[r2SCAN+rVV10] Si substituting for Al at the coincidence interface of Al3Sc(111) with two sheets of graphene, area per solute 0.87 nm², commensurate at 3:16 surface cells, twist angle of 30°, in-plane strains of 1.8% and 1.8% in the graphene (remark: the same calculation in r2SCAN missed its lab check; an idealized interface, with no sites tried inside the graphene): solute-induced change in the work of separation per solute atom in the Rice-Wang model, solute on the Al3Sc side after fracture (negative = embrittling) = 0.02 eV, change in Griffith work of interfacial separation due to the solute, per unit area, solute on the Al3Sc free surface after cleavage = 0.00 J/m²
[r2SCAN with spin–orbit coupling] NbS (niobium monosulfide) (space group P-6m2), r2SCAN lattice parameters and atomic positions: ballistic conductance per unit area across the (0001) plane = 1.07 ×10¹⁵ S/m², ballistic conductance per unit area across the (10-10) plane = 0.812 ×10¹⁵ S/m², ballistic conductance per unit area across the (11-20) plane = 0.815 ×10¹⁵ S/m², ballistic conductance per unit area across the (10-11) plane = 0.940 ×10¹⁵ S/m²
[r2SCAN] reduced-density amorphous InGaZnO4 (ρ = 5.53 g cm⁻³), Zn atom (bonded to 4 O at 1.89 to 2.06 Å), defect-free quenched configuration #1 (remark: such values missed their lab check; a learned potential made the glass): ⁶⁷Zn NQCC (C_Q) = -23.2 MHz, asymmetry parameter η of the electric field gradient tensor = 0.80
[r2SCAN] a-InGaZnO (In:Ga:Zn = 2:1:1), O atom (bonded to 1 In, 1 Ga and 1 Zn at 1.83 to 2.12 Å), defect-free quenched configuration #2 (remark: such values missed their lab check; a learned potential made the glass): ¹⁷O QCC (C_Q) = 4.95 MHz, asymmetry parameter η of the electric field gradient tensor = 0.59
[r2SCAN+rVV10] TiCl4 on hydroxylated β-Ga2O3(010) carrying 5.8 on-top and 5.8 bridging OH groups per square nanometre, adsorbed as the whole molecule, 0.73 per square nanometre: shortest bond from adsorbate Ti to surface O = 2.08 angstrom, closest H···Cl hydrogen-bonding contact, surface O-H as donor = 2.14 angstrom, largest-magnitude change in Ti-Cl bond length on adsorption (signed) = 0.219 angstrom
[r2SCAN+rVV10] (0001) surface of wurtzite CoO bearing 5.7 bridging OH groups per square nanometre, representing cobalt native oxide, reaction O-H* + Ru(EtCp)2 → O-Ru(EtCp)* + EtCpH (Ru(EtCp)2 = bis(ethylcyclopentadienyl)ruthenium) at a full inhibitor layer of acetic acid (bound by AcOH + OH* → C2H3O2* + H2O; 5.7 per nm²), less one molecule per cell,, A = 1.40 nm² per cell (remark: not checked against measurements; from a constrained structure, not a true saddle): saddle-point energy relative to the isolated reactants = 2.75 eV, activation energy from the adsorbed state = 3.60 eV, change in transition-state energy on inhibition, inhibited minus uninhibited, most favourable site on each surface = 1.91 eV
[r2SCAN ΔSCF on r2SCAN+rVV10 geometries] Mo(110) with one threefold-site O atom per two top-layer Mo atoms (2×1 periodicity), C atom (bonded to 2 H and 2 C) of intact adsorbed EtCOOH, coverage 0.89 × 10¹⁴ cm⁻² (remark: its lab check passed, but had no case like this): E_B(C 1s) (E_F = 0, calibrated to one experimental line) = 285.83 eV
[HSE06-D3//r2SCAN+rVV10] Sn(NMe2)4 adsorbed on Si(100)-(2×1), with one Cl on each dimer atom, coverage 0.85 per nm², reacted: split into SnC4H12N2Cl2 (with Cl2 from the surface, unbound) and 2 × C2H6N (on Si), 2 Sn-N bonds opened (remark: not checked against measurements; other products may be lower): reactive chemisorption energy, gas-phase reference (negative = exothermic) = -0.71 eV
[HSE06] HfO2 (space group Pca21), F on O's site next to N on O's site, in its lowest form at each charge (remark: not checked against measurements): lowest eigenvalue of the elastic dipole tensor in charge state 0 (positive for lattice expansion) = -1.6 eV, middle principal value of the elastic dipole tensor P_ij at q = 0 (positive = expands the crystal) = 5.2 eV, largest principal value of the elastic dipole tensor in charge state 0 (positive for lattice expansion) = 6.2 eV
[a collision-limit estimate on PBE0-D3(BJ)] gas-phase reaction HfCp(OMe)3 → HfCp(OMe)2 + OMe (remark: not checked against measurements): log10 of the upper limit to the high-pressure-limit rate constant (s⁻¹) at 200 °C = -29.8, log10 of the upper limit to the high-pressure-limit rate constant (s⁻¹) at 300 °C = -21.2, log10 of the upper limit to the high-pressure-limit rate constant (s⁻¹) at 400 °C = -15.2
[r2SCAN on r2SCAN+rVV10 geometries] Si0.5Ge0.5(100)-(2×1) slab whose dimer atoms each carry one Cl, surface Cl atom (bonded to Si; 0.1 Å below the surface's top heavy atom; one of 4 alike) (remark: one random arrangement of the alloy): ground-state q_Bader(Cl) = -0.73 e, Bader atomic charge q(Cl) in the core-hole final state, hole charge counted = -0.01 e
[r2SCAN on HSE06 geometries] α-quartz silicon dioxide (space group P3_221), silicon-site chromium, charge -1, spin 3/2, about C2 symmetry, nucleus: O with 1 Si at 1.57 Å and 1 Cr at 1.85 Å, 1.85 Å from the atom with the most spin, mean of 2 alike: oxygen-17 quadrupole coupling constant (QCC) = -2.70 MHz, spin-up minus spin-down electron count in the atom's Voronoi cell = 0.064 electrons
[LC-ωPBE-D3(BJ)/SMD//B3LYP-D4] aqueous-phase Si–O bond scission by HF + H3O⁺ in the SiO2 model cluster Si(OSiH3)2(OH)-OH, associative route in 1 M pre-associated etchant with 3 extra explicit solvent waters (remark: this method missed its lab check; the change with temperature is unreliable): log10(k_Eyring/s⁻¹) per bond at 80 °C with 1 mol/L pre-associated etchant = -0.2
[ωB97M-V//ωB97X-D3(BJ)] gaseous Zn(NMe2)⁺, triplet, cation of: (dimethylamido)zinc (remark: the singlet is spin-contaminated, so the true gap is probably about twice this): E(singlet) − E(triplet) = 0.12 eV
[r2SCAN (VASP)] Al (aluminum) (space group Fm-3m), Re replacing Al at the coherent twin interface with (111) twin plane (remark: this method missed its lab check; the reference site may not be converged): Δγ per 1% of sites (dilute random solution estimate) = 10.5 mJ/m²
[RPBE] interstitial H segregated to the (112)[1-10] STGB of the θ phase CuAl2, A = 0.83 nm² per solute (remark: not checked against measurements): ground-state-site segregation energy from an interstitial site in bulk CuAl2 (negative if energetically favourable) = -0.05 eV